Computed values

At the DFT-PBEsol level, a Sc3Zn2Ga(11-20) slab [P-3m1, trigonal] (4.7 Å thick) shows a work function of 3.7 eV. According to DFT (LDA), Ba4SrGaAl5 [P-6m2, hexagonal] has an electronic density of states near the Fermi level (within about 0.4 eV) of 0.670 states/eV per atom. At the r2SCAN+D4 level, an In2Al3P2As3(100) slab [Imm2, orthorhombic] (8.1 Å thick) shows an ionization potential of 5.4 eV. At the r2SCAN+rVV10 level, a wurtsalt ZnZrN2(11-20) slab (9.8 Å thick) shows an electron affinity χ of 2.0 eV.